Computed values

Task: estimate the r2SCAN result for CuCo2Nb (space group Fm-3m) (-0.75% (001) biaxial strain).
Answer: theoretical density 9.370 g/cm³, mean distance to the closest neighbouring atom 2.509 Å, minimum first-shell coordination distance d_min of Nb 2.509 Å, maximum first-shell Nb–neighbour separation r_max 2.509 Å and εzz (z normal to the (001) plane) 1.309 %

Q: What does PET-OMat-S (machine-learned potential) give for Sn2GeSi5 (space group P3m1)?
A: The formation energy per atom is 0.14 eV/atom.